When Mo(PF<sub>3</sub>) surface species on a Mo<sub>3</sub>Si(110) slab with silicon termination is calculated with RPBE//rev-vdW-DF2 (remark: the same calculation in rev-vdW-DF2 missed its lab check), the E<sub>form</sub> using solid Mo and HF, PH<sub>3</sub> and H<sub>2</sub> gases as references is -0.87 eV. When the O-site N dopant in a-In<sub>2</sub>O<sub>3</sub> (oxygen position formerly bound to four indium atoms at 2.12, 2.15, 2.17 and 2.47 Å, Fermi level at the bottom of the conduction band, relative to half a molecule each of N<sub>2</sub> and O<sub>2</sub>) is calculated with r²SCAN (remark: a learned potential made the glass; not checked against measurements, and a related check on crystals missed; one site in one model; includes a lasting rearrangement of the glass), the defect formation energy E^f[X^q] for q = +1 is 4.43 eV. We ran optB88-vdW//rev-vdW-DF2 on CH<sub>3</sub>CCHC(CH<sub>2</sub>)O adsorbed on the (010) surface of ScSi with mixed Sc/Si termination (lattice parameters c < a < b) (remark: the same calculation in rev-vdW-DF2 missed its lab check) and found that its formation energy w.r.t. CH<sub>4</sub>(g) + H<sub>2</sub>O(g) + H<sub>2</sub>(g) is 3.42 eV. When self-trapped holes (a peroxide at charge +2) in amorphous In-Ga-Zn oxide (In:Ga:Zn = 1:3:6) (on atoms within a few Å of an O site at the top of the valence band, originally bonded to Zn at 1.87 Å, Zn at 1.91 Å, Zn at 1.92 Å, Fermi level at the conduction band minimum, against the perfect film) is calculated with r²SCAN (remark: a learned potential made the glass; not checked against measurements, and a related check on crystals missed; one site in one model; the holes would rather be in the valence band), the defect formation energy E^f[X^q] for q = +2 is 3.74 eV. We ran rev-vdW-DF2 on Ir(CH<sub>2</sub>CCH<sub>2</sub>)(CO)<sub>3</sub>* on Ir(211) (remark: this method missed its lab check; some starts fell apart, so it may be short-lived) and found that its E<sub>form</sub> using solid Ir and CH<sub>4</sub>, H<sub>2</sub>O and H<sub>2</sub> gases as references is 5.37 eV. When interstitial O in amorphous InGaZnO4 of low density (4.75 g/cm³) (at a site where it rests at charge 0 as a peroxide ion, with O bonded to Ga at 1.84 Å, and O bonded to Zn at 1.90 Å, In at 2.18 Å, Fermi level at the conduction band minimum, against ½O2) is calculated with DD-PBE0 (remark: a learned potential made the glass; not checked against measurements, and a related check on crystals missed; a single hole may be bound too weakly; one site in one model), the defect formation energy E^f[X^q] for q = -1 is -0.47 eV. We ran RPBE//rev-vdW-DF2 on CCHCHCHCO* on Rh(211) (remark: the same calculation in rev-vdW-DF2 missed its lab check) and found that its formation energy w.r.t. CH<sub>4</sub>(g) + H<sub>2</sub>O(g) + H<sub>2</sub>(g) is 6.66 eV. We ran r2SCAN+rVV10//rev-vdW-DF2 on CH2CHC(O)CHCHCHCH adsorbed on Ni(111) (remark: the same calculation in rev-vdW-DF2 missed its lab check; close to its periodic image, so may depend on the cell's size) and found that its formation energy w.r.t. CH<sub>4</sub>(g) + H<sub>2</sub>O(g) + H<sub>2</sub>(g) is 7.16 eV. We ran HISS on an N vacancy near the interface of Si3N4 on the polar faces of Al0.25Ga0.75N (0.8 Å into the Al0.25Ga0.75N from interface 2, the N face, (000-1), of Al0.25Ga0.75N against Si3N4, at a site bonded to 3 Ga + 1 Si, Fermi level at the VBM of Al0.25Ga0.75N, against N2 molecules) (remark: one site in one model; not checked against measurements) and found that its E^f (q = +3) is -0.66 eV, its E^f (q = +2) is 0.73 eV, its E^f (q = +1) is 1.62 eV, its E^f (q = 0) is 4.93 eV, its E^f (q = -1) is 8.39 eV and its E^f (q = -2) is 13.01 eV. When CCHCHCHC adsorbed on Si-terminated C49-TiSi2(021) (axes a < c < b) is calculated with r2SCAN+rVV10//rev-vdW-DF2 (remark: the same calculation in rev-vdW-DF2 missed its lab check), the formation energy (reference species: CH<sub>4</sub>(g), H<sub>2</sub>(g)) is 6.55 eV. When Mo(CO)2(NO) adsorbed on Mo(110) is calculated with optB88-vdW//rev-vdW-DF2 (remark: the same calculation in rev-vdW-DF2 missed its lab check; some starts fell apart, so it may be short-lived), the formation energy referenced to solid Mo and gas-phase CH<sub>4</sub>, H<sub>2</sub>O, NH<sub>3</sub> and H<sub>2</sub> is 2.14 eV. When CH<sub>2</sub>CC* on Co(0001) is calculated with r2SCAN+rVV10//rev-vdW-DF2 (remark: the same calculation in rev-vdW-DF2 missed its lab check), the formation energy (reference species: CH<sub>4</sub>(g), H<sub>2</sub>(g)) is 4.16 eV. When the O-site N dopant in a-Ga<sub>2</sub>O<sub>3</sub> (on a threefold O site with Ga neighbors at 1.83, 1.93 and 1.95 Å in the pristine host, Fermi energy at the conduction band edge, with respect to ½N<sub>2</sub> and ½O<sub>2</sub>) is calculated with r²SCAN (remark: a learned potential made the glass; not checked against measurements, and a related check on crystals missed; a single hole may be bound too weakly; one site in one model), the defect formation energy E^f[X^q] for q = 0 is 4.65 eV. When CH<sub>2</sub>OH on the Co/Si-terminated (100) surface of CoSi is calculated with optB88-vdW//rev-vdW-DF2 (remark: the same calculation in rev-vdW-DF2 missed its lab check), the formation energy w.r.t. CH<sub>4</sub>(g) + H<sub>2</sub>O(g) + H<sub>2</sub>(g) is 0.90 eV. We ran optB88-vdW//rev-vdW-DF2 on CoCl surface species on a CoSi<sub>2</sub>(111) slab with silicon termination (remark: the same calculation in rev-vdW-DF2 missed its lab check) and found that its formation energy relative to Co(s), HCl(g) and H<sub>2</sub>(g) is -1.18 eV. When CC(O)CC(CF<sub>3</sub>)O adsorbed on θ-CuAl<sub>2</sub>(001) with Al termination is calculated with RPBE//rev-vdW-DF2 (remark: the same calculation in rev-vdW-DF2 missed its lab check; the surface itself rearranges), the E<sub>form</sub> using CH<sub>4</sub>, H<sub>2</sub>O, HF and H<sub>2</sub> gases as references is 9.48 eV. We ran RPBE//rev-vdW-DF2 on SiC surface species on an Al<sub>3</sub>Ti(110) slab with aluminum termination (remark: the same calculation in rev-vdW-DF2 missed its lab check) and found that its formation energy w.r.t. CH<sub>4</sub>(g) + SiH<sub>4</sub>(g) + H<sub>2</sub>(g) is 1.80 eV. We ran r2SCAN+rVV10//rev-vdW-DF2 on Ru(CO) adsorbed on Ru(10-11) (remark: the same calculation in rev-vdW-DF2 missed its lab check) and found that its E<sub>form</sub> using solid Ru and CH<sub>4</sub>, H<sub>2</sub>O and H<sub>2</sub> gases as references is 1.58 eV. When the O-site F dopant in amorphous InGaZnO (In/Ga/Zn = 2/3/1) (site: O, original coordination: 2 Ga (1.84, 1.87 Å) + 1 In (2.07 Å), Fermi level: CBM, reference states: ½F<sub>2</sub> and ½O<sub>2</sub>) is calculated with DD-PBE0 (remark: a learned potential made the glass; not checked against measurements; one site in one model; includes a lasting rearrangement of the glass), the defect formation energy E^f[X^q] for q = -1 is 0.54 eV. When an interstitial O2 molecule in amorphous In-Ga-Zn oxide (In:Ga:Zn = 4:1:1) (at a site beside a void where it rests at charge 0 as a triplet O2 molecule, with O bonded to no metal, and O bonded to no metal, Fermi level at the conduction band minimum, against O2 gas) is calculated with r²SCAN (remark: a learned potential made the glass; not checked against measurements, and a related check on crystals missed; without dispersion; one site in one model), the defect formation energy E^f[X^q] for q = 0 is 0.80 eV, the defect formation energy E^f[X^q] for q = -1 is 0.52 eV and the defect formation energy E^f[X^q] for q = -2 is -0.01 eV. We ran rev-vdW-DF2 on P2 adsorbed on Ni-terminated δ-Ni2Si(100) (axes b < a < c) (remark: this method missed its lab check) and found that its formation energy (reference species: PH<sub>3</sub>(g), H<sub>2</sub>(g)) is -2.17 eV. We ran HISS on amorphous indium gallium zinc oxide (In:Ga:Zn = 1:1:4 in atomic ratio) with interstitial fluorine (site where it relaxes to a fluoride ion in charge state -1, d(F–Zn) = 2.06, 2.48 Å, d(F–In) = 2.16 Å, E<sub>F</sub> = E<sub>CBM</sub>, μ_F = ½E(F<sub>2</sub>)) (remark: a learned potential made the glass; not checked against measurements; one site in one model) and found that its defect formation energy E^f[X^q] for q = -1 is -4.03 eV. When SiH<sub>2</sub>CH<sub>3</sub> surface species on a TaSi<sub>2</sub>(10-12) slab with silicon termination is calculated with r2SCAN+rVV10//rev-vdW-DF2 (remark: the same calculation in rev-vdW-DF2 missed its lab check), the formation energy w.r.t. CH<sub>4</sub>(g) + SiH<sub>4</sub>(g) + H<sub>2</sub>(g) is -0.90 eV. We ran optB88-vdW//rev-vdW-DF2 on SiHF<sub>2</sub> bound to the silicon-terminated (10-11) face of hexagonal-phase MoSi<sub>2</sub> (remark: the same calculation in rev-vdW-DF2 missed its lab check; the surface itself rearranges; a pose with a barely broken bond is lower; some starts fell apart, so it may be short-lived) and found that its formation energy w.r.t. HF(g) + SiH<sub>4</sub>(g) + H<sub>2</sub>(g) is -3.06 eV. We ran HSE06 (relaxed in HSE06) on F_O in amorphous Ga-Zn oxide (Ga:Zn = 1:1) (O site, original bond lengths 1.80 Å (Ga), 1.85 Å (Zn), 1.96 Å (Zn), Fermi energy at the CBM, relative to ½F<sub>2</sub> and ½O<sub>2</sub>) (remark: a learned potential made the glass; not checked against measurements; one site in one model; includes a lasting rearrangement of the glass) and found that its defect formation energy E^f[X^q] for q = +1 is -0.06 eV. We ran HSE06 (relaxed in HSE06) on interstitial oxygen in amorphous indium zinc oxide (In:Zn = 1:1) (site forming a peroxide in charge state 0, one O bonded to Zn (2.02 Å) and In (2.24 Å), the other to two In (2.19 and 2.32 Å), Fermi level at the CBM, relative to ½O<sub>2</sub>) (remark: a learned potential made the glass; not checked against measurements, and a related check on crystals missed; one site in one model; includes a lasting rearrangement of the glass) and found that its defect formation energy E^f[X^q] for q = -1 is 0.50 eV and its defect formation energy E^f[X^q] for q = -2 is -0.44 eV. We ran rev-vdW-DF2 on Al(EtCp)Cl adsorbed on Al-terminated RuAl(100) (remark: this method missed its lab check) and found that its E<sub>form</sub> using solid Al and CH<sub>4</sub>, HCl and H<sub>2</sub> gases as references is 4.56 eV. When interstitial H near the interface of Al2O3 on Al0.25Ga0.75N(0001) (5.0 Å into the Al0.25Ga0.75N from interface 2, the N face, (000-1), of Al0.25Ga0.75N against Al2O3, bonded to 1 Ga + 1 N at charge +1, bonded to 1 Al + 2 Ga at charge -1, Fermi level at the VBM of Al0.25Ga0.75N, against H2 molecules) is calculated with HISS (remark: one site in one model; not checked against measurements), the E^f (q = +1) is -1.21 eV, the E^f (q = 0) is 3.10 eV and the E^f (q = -1) is 5.55 eV. When CH<sub>3</sub>C(CH)CH on the Al/Sc-terminated (111) surface of Al<sub>3</sub>Sc is calculated with r2SCAN+rVV10//rev-vdW-DF2 (remark: the same calculation in rev-vdW-DF2 missed its lab check), the formation energy (reference species: CH<sub>4</sub>(g), H<sub>2</sub>(g)) is 3.49 eV. When W(CH<sub>3</sub>)<sub>4</sub>* on W(110) is calculated with RPBE//rev-vdW-DF2 (remark: the same calculation in rev-vdW-DF2 missed its lab check), the formation energy relative to W(s), CH<sub>4</sub>(g) and H<sub>2</sub>(g) is 3.82 eV. When Ni(CH<sub>3</sub>N(CH<sub>3</sub>)CH<sub>2</sub>CHN(CH<sub>3</sub>)CH<sub>3</sub>)(ads) on NiSi<sub>2</sub>(111) with outermost Si layer is calculated with optB88-vdW//rev-vdW-DF2 (remark: the same calculation in rev-vdW-DF2 missed its lab check), the E<sub>form</sub> using solid Ni and CH<sub>4</sub>, NH<sub>3</sub> and H<sub>2</sub> gases as references is 4.13 eV. We ran HISS on N_O in amorphous Ga-Zn oxide (Ga:Zn = 1:2) (site: O, original coordination: 2 Ga (1.83, 1.85 Å) + 1 Zn (1.99 Å), Fermi level: CBM, reference states: ½N<sub>2</sub> and ½O<sub>2</sub>) (remark: a learned potential made the glass; not checked against measurements, and a related check on crystals missed; a single hole may be bound too weakly; one site in one model) and found that its defect formation energy E^f[X^q] for q = 0 is 4.91 eV.